First-principles data

Q: What does hybrid DFT (HSE06) give for CsRbCa2Bi2 in P4mm?
A: The electron effective mass is 0.17 m_e.

Task: estimate the DFT (PBEsol) result for RbMg4As3 in P4/mmm, No. 123.
Answer: electron effective mass 0.36 m_e

Q: What does DFT (PBEsol) give for ordered BiIn0.5Ga0.5CO in P3m1, No. 156 (remark: doubtful)?
A: The electron effective mass is 0.19 m_e.

Q: What does optPBE-vdW give for LiInO2 (lithium indium oxide) in R-3m, No. 166?
A: The electron effective mass is 0.32 m_e.

Task: estimate the r²SCAN+rVV10 result for C22F14 (perfluoropentacene) in P21/c, No. 14 (-3% biaxial strain in the (010) plane).
Answer: electron effective mass 1.95 m_e

Task: estimate the hybrid DFT (HSE06) result for ScMnF5 in C2/c, No. 15.
Answer: electron effective mass 0.70 m_e

Q: What does DFT-LDA give for CsKIn2F6 in R3 (+2.4% biaxial strain in the (10-10) plane, other dimensions held) (remark: doubtful)?
A: The electron effective mass is 0.69 m_e.

Task: estimate the r²SCAN+rVV10 result for BaRhO6I in P312, No. 149 (remark: doubtful).
Answer: electron effective mass 1.24 m_e

Q: What does DFT-LDA give for corundum-type indium(III) sulfide (+0.75% uniaxial strain along [0001]) (remark: doubtful: the gap is so narrow that the bands may be inverted)?
A: The electron effective mass is 0.06 m_e.

Q: What does DFT (r2SCAN) give for SrTa2Nb2O11 in Cm?
A: The electron effective mass is 3.59 m_e.

Task: estimate the HISS result for C7H5NS5 in P-1, No. 2 (-1.5% uniaxial strain along [100]).
Answer: electron effective mass 1.59 m_e

Task: estimate the DFT (PBEsol) result for Ta2MoO8 in Cmm2, No. 35.
Answer: electron effective mass 0.64 m_e

Task: estimate the WC result for CdHg3Zn3S7 in R3m, No. 160.
Answer: electron effective mass 0.07 m_e

Q: What does r²SCAN+rVV10 give for HfRe2S3Se2Te in Cm?
A: The electron effective mass is 1.21 m_e.

Q: What does DFT (r2SCAN) give for CaIrO3-type aluminum oxide (at 4.5 GPa)?
A: The electron effective mass is 0.38 m_e.

Q: What does r²SCAN+rVV10 give for Ta2O5 (tantala) in I4/mmm, No. 139?
A: The electron effective mass is 0.54 m_e.

Task: estimate the HSE06+D3(BJ) result for Hf2Pt2S6TeSe in P1.
Answer: electron effective mass 0.36 m_e

Task: estimate the DFT (PBEsol) result for orthorhombic barium disilicide in Pnma, No. 62 (+0.75% biaxial strain in the (010) plane).
Answer: electron effective mass 0.34 m_e

Task: estimate the DFT (PBEsol) result for La2YBiO4Te2 in Amm2, No. 38 (remark: doubtful).
Answer: electron effective mass 1.22 m_e

Q: What does rev-vdW-DF2 give for ordered Sr5N2Se0.5S1.5 in P1, No. 1 (-1% biaxial strain in the (010) plane)?
A: The electron effective mass is 0.27 m_e.

Q: What does DFT (r2SCAN) give for ordered GeTe0.5S1.5 in C2, No. 5?
A: The electron effective mass is 0.74 m_e.

Task: estimate the rVV10 result for C32H34N2O2S2 in P-1, No. 2 (at 3 GPa) (remark: doubtful).
Answer: electron effective mass 1.80 m_e

Task: estimate the HSE12 result for MgPb4S3Se2 in R3m, No. 160.
Answer: electron effective mass 0.87 m_e

Task: estimate the MS0 result for SrTa2O6 in P-31m (+1.2% biaxial strain in the (10-10) plane) (remark: doubtful).
Answer: electron effective mass 1.70 m_e